First-principles data

When cleavage of the ring Si-Si bond SiH2-SiH2 of SiH2(SiH2)5 by aqueous F⁻ (amorphous silicon cluster model) (3 further explicit waters, etchant at 1 mol/L, associative path) is calculated with ωB97M-V/SMD//B3LYP-D4 (remark: this method missed its lab check; no saddle was found, so a constrained structure stands in for it), the electronic energy at the second saddle point (breaking Si···Si bond) with the separated reactants taken as zero is 26.9 kJ/mol and the electronic energy of the third transition state (formation of the Si–O bond) with respect to the isolated reactants is 25.6 kJ/mol.
We ran ωB97M-V/SMD//B3LYP-D4 on the aqueous oxidation of the Si-H bond of Si(SiH3)2F-H (a cluster model of silicon) by H2O2 with NH3 (3 further explicit waters, etchant at 1 mol/L, its parts already together, multistep oxidation) (remark: this method missed its lab check; probably too high, as this functional overestimates saddles with a long O-O bond) and found that its ZPE-uncorrected electronic energy of TS2 relative to separated reactants, H-O forming plus Si-H and O-O breaking is 8.8 kJ/mol.